[DFT (r2SCAN)] AuAl2 in Fm-3m, free-standing 0.57 nm diameter [110] nanowire, 6 atoms per repeat, as Al4Au2 (remark: this method missed its lab check on elements' work functions; partly reconstructed from the ideal cut; magnetic here, unlike the bulk, perhaps spuriously; counted from a Fermi level inside its gap): workfunction ϕ = 4.47 eV
[r2SCAN+rVV10] initially clean W(110) after adsorption of 14.2 S atoms per nm², lateral cell area of 0.85 nm² (remark: a rebuilt layer, which a real surface needn't reach; this method missed its lab check on level shifts): electronic work function = 6.47 eV, ΔΦ relative to the unmodified surface = 1.54 eV
[DFT-PBEsol] Pt (platinum) in No. 225, unsupported (111) film with a thickness of 0.68 nm, made, slab of 3 atomic layers, ordered O adlayer (7.5 atoms/nm²) on the top surface (remark: this method missed its lab check on elements' work functions): mean work function φ (upper and lower surfaces) = 5.97 eV
[PBEsol on rescaled r2SCAN geometries] Re (rhenium) in No. 194, isolated [0001] nanowire with a diameter of 0.74 nm, made, 13 atoms in one repeat length (remark: this method missed its lab check on elements' work functions): workfunction ϕ = 4.43 eV
[r2SCAN+rVV10] initially adsorbate-free CoSi₂(111) with an outermost Si-Co-Si trilayer, bearing 12.8 adsorbed Br atoms per nm², lateral cell area of 1.10 nm² (remark: a rebuilt layer, which a real surface needn't reach): electronic work function = 5.01 eV, ΔΦ relative to the unmodified surface = -0.32 eV
[rev-vdW-DF2] θ-phase CuAl₂(101) slab with Al/Cu-terminated face carrying an adlayer of O atoms, simulation cell of 1.41 nm² in the surface plane (remark: the surface itself rearranges; at best metastable in rev-vdW-DF2; may be far too high, as forms that rebuild the surface were set aside; the thin slab's top layer has slid): work function at a coverage of 14.9 per nm² = 4.74 eV, mean net charge per adsorbate from Bader analysis, coverage 14.9 per nm² = -1.67 e
[RPBE//r2SCAN+rVV10] initially clean Ag(100) after adsorption of 18.1 O atoms per nm², lateral cell area of 1.33 nm² (remark: a rebuilt layer, which a real surface needn't reach; r2SCAN+rVV10 missed its lab check on level shifts; the slab may be too thin): electronic work function = 5.24 eV, ΔΦ relative to the unmodified surface = 1.20 eV
[PBEsol on rescaled r2SCAN geometries] Nb (columbium) in No. 229, unsupported (110) film with a thickness of 0.7 nm, made, slab of 3 atomic layers, ordered H adlayer (6.4 atoms/nm²) on the top surface (remark: this method missed its lab check on elements' work functions): mean work function φ (upper and lower surfaces) = 4.52 eV
[RPBE on rescaled r2SCAN geometries] Ta₂Si (ditantalum silicide) in No. 140, isolated [110] nanowire with a diameter of 0.48 nm, made, 10 atoms/cell, cell formula Ta₆Si₄ (remark: this method missed its lab check on elements' work functions): workfunction ϕ = 3.73 eV
[DFT (r2SCAN)] Mo₃Al intermetallic in No. 223, isolated [110] nanowire with a diameter of 0.81 nm, made, 24 atoms/cell, cell formula Al₆Mo₁₈ (remark: this method missed its lab check on elements' work functions; magnetic here, unlike the bulk, perhaps spuriously): workfunction ϕ = 3.60 eV
[rev-vdW-DF2//r2SCAN+rVV10] a rearranged form of bare C54-TiSi2(001), after adsorbing 11.5 O per nm², 1.57 nm² cell (remark: a rebuilt layer, which a real surface needn't reach; r2SCAN+rVV10's magnetism here may be an artefact): electronic work function = 4.67 eV, ΔΦ relative to the unmodified surface = 0.08 eV
[rev-vdW-DF2//r2SCAN+rVV10] initially clean Pd(111) after adsorption of 1.3 Cl atoms per nm², lateral cell area of 0.79 nm² (remark: its electronic state is in doubt; r2SCAN+rVV10 missed its lab check on level shifts; r2SCAN+rVV10's magnetism here may be an artefact): electronic work function = 5.55 eV, ΔΦ relative to the unmodified surface = 0.05 eV
[rev-vdW-DF2] HCOO adsorbed on Rh(100), simulation cell of 1.16 nm² in the surface plane: work function at a coverage of 5.2 per nm² = 4.29 eV, mean net charge per adsorbate from Bader analysis, coverage 5.2 per nm² = -0.52 e, work function at a coverage of 6.9 per nm² = 4.01 eV, mean net charge per adsorbate from Bader analysis, coverage 6.9 per nm² = -0.49 e, work function at a coverage of 7.7 per nm² = 5.50 eV, mean net charge per adsorbate from Bader analysis, coverage 7.7 per nm² = -0.46 e
[rev-vdW-DF2//r2SCAN+rVV10] ZrN(100) surface carrying 28.6 adsorbed oxygen atoms per nm², with no adsorbates beforehand, lateral cell area of 0.84 nm² (remark: a rebuilt layer, which a real surface needn't reach; the slab may be too thin): electronic work function = 5.12 eV, ΔΦ relative to the unmodified surface = 2.40 eV
[r2SCAN+rVV10] HfN(100) surface carrying 1.2 adsorbed fluorine atoms per nm², with no adsorbates beforehand, lateral cell area of 0.81 nm²: electronic work function = 2.98 eV, ΔΦ relative to the unmodified surface = 0.53 eV
[DFT (r2SCAN)] TaN in Fm-3m, free-standing 3.08 nm thick (100) film, 14 atomic layers (remark: this method missed its lab check on elements' work functions; partly reconstructed from the ideal cut): workfunction ϕ = 3.03 eV
[r2SCAN+rVV10] NbN(100) surface carrying 2.6 adsorbed hydrogen atoms per nm², with no adsorbates beforehand, lateral cell area of 0.78 nm²: electronic work function = 4.27 eV, ΔΦ relative to the unmodified surface = 1.09 eV
[rev-vdW-DF2] Al-terminated NiAl(100) with an adlayer of CH₃C, simulation cell of 1.0 nm² in the surface plane: work function at a coverage of 4.0 per nm² = 3.81 eV, mean net charge per adsorbate from Bader analysis, coverage 4.0 per nm² = -2.08 e, work function at a coverage of 5.0 per nm² = 3.98 eV, mean net charge per adsorbate from Bader analysis, coverage 5.0 per nm² = -2.04 e, work function at a coverage of 6.0 per nm² = 3.92 eV, mean net charge per adsorbate from Bader analysis, coverage 6.0 per nm² = -2.02 e
[DFT-PBEsol] Ni (nickel) in No. 225, isolated [100] nanowire with a diameter of 0.48 nm, made, 6 atoms in one repeat length (remark: this method missed its lab check on elements' work functions): workfunction ϕ = 4.45 eV
[r2SCAN+rVV10] initially clean Ru(101̄0) after adsorption of 6.5 F atoms per nm², lateral cell area of 0.92 nm² (remark: its electronic state is in doubt; r2SCAN+rVV10's magnetism here may be an artefact; this method missed its lab check on level shifts): electronic work function = 6.46 eV, ΔΦ relative to the unmodified surface = 1.60 eV
[PBEsol on rescaled r2SCAN geometries] Nb₃Al (triniobium aluminide) in No. 223, unsupported (111) film with a thickness of 1.09 nm, made, 15-layer slab, Al-terminated on both sides (remark: this method missed its lab check on elements' work functions): workfunction ϕ = 4.01 eV
[DFT (r2SCAN)] Cu (copper) in No. 225, unsupported (110) film with a thickness of 1.14 nm, made, slab of 9 atomic layers, ordered Cl adlayer (5.5 atoms/nm²) on the top surface (remark: this method missed its lab check on elements' work functions): mean work function φ (upper and lower surfaces) = 5.15 eV
[RPBE on rescaled r2SCAN geometries] ScAl intermetallic in No. 221, unsupported (110) film with a thickness of 0.24 nm, made, number of atomic layers N = 1 (remark: this method missed its lab check on elements' work functions; the relaxation wasn't fully converged): workfunction ϕ = 4.02 eV
[rev-vdW-DF2] adlayer of NiCp on Ni/Si-terminated NiSi(010) (axes b < a < c), simulation cell of 1.73 nm² in the surface plane (remark: a forced packing, past saturation): work function at a coverage of 4.6 per nm² = 4.45 eV, mean net charge per adsorbate from Bader analysis, coverage 4.6 per nm² = -0.47 e, work function at a coverage of 5.2 per nm² = 4.61 eV, mean net charge per adsorbate from Bader analysis, coverage 5.2 per nm² = -0.27 e
[RPBE on rescaled r2SCAN geometries] Cu₂Al₃ intermetallic in No. 164, unsupported (101̄0) film with a thickness of 0.43 nm, made, 4-layer slab, Al-terminated on both sides (remark: this method missed its lab check on elements' work functions): workfunction ϕ = 4.22 eV
[DFT (r2SCAN)] WC (tungsten monocarbide) in No. 187, unsupported (101̄0) film with a thickness of 3.03 nm, made, 24-atomic-layer slab, asymmetrically terminated, topmost layer C (remark: this method missed its lab check on elements' work functions; magnetic here, unlike the bulk, perhaps spuriously): mean work function φ (upper and lower surfaces) = 5.39 eV
[PBEsol on rescaled r2SCAN geometries] WSi₂ (tungsten silicide) in No. 139, unsupported (001) film with a thickness of 3.12 nm, made, 24 atomic layers, Si termination top and bottom, bulk-truncated d_12(Si–W) = 1.29 Å (remark: this method missed its lab check on elements' work functions): workfunction ϕ = 4.53 eV
[PBEsol on rescaled r2SCAN geometries] Al₂Sc intermetallic in No. 227, isolated [110] nanowire with a diameter of 0.62 nm, made, 9 atoms/cell, cell formula Al₆Sc₃ (remark: this method missed its lab check on elements' work functions): workfunction ϕ = 3.59 eV
[RPBE on rescaled r2SCAN geometries] ZrSi₂ (zirconium disilicide) in No. 63, unsupported (010) film with a thickness of 2.48 nm, made, 16 atomic layers, Si termination top and bottom, bulk-truncated d_12(Si–Zr) = 2.14 Å (remark: this method missed its lab check on elements' work functions): workfunction ϕ = 5.18 eV
[rev-vdW-DF2] Ni₂Al₃(101̄1)-Al surface carrying an atomic O adlayer, simulation cell of 1.21 nm² in the surface plane: work function at a coverage of 0.8 per nm² = 3.90 eV, mean net charge per adsorbate from Bader analysis, coverage 0.8 per nm² = -1.78 e, work function at a coverage of 2.5 per nm² = 3.95 eV, mean net charge per adsorbate from Bader analysis, coverage 2.5 per nm² = -1.78 e, work function at a coverage of 4.1 per nm² = 3.82 eV, mean net charge per adsorbate from Bader analysis, coverage 4.1 per nm² = -1.78 e
[DFT (r2SCAN)] Au (gold) in No. 225, isolated [110] nanowire with a diameter of 2.3 nm, made, 69 atoms in one repeat length (remark: this method missed its lab check on elements' work functions): workfunction ϕ = 5.11 eV
[RPBE on rescaled r2SCAN geometries] Ir in Fm-3m, free-standing 3.11 nm thick (111) film, 14 atomic layers, with 7.8 N atoms/nm² adsorbed in an ordered layer on the top face (remark: this method missed its lab check on elements' work functions): mean work function φ (upper and lower surfaces) = 5.68 eV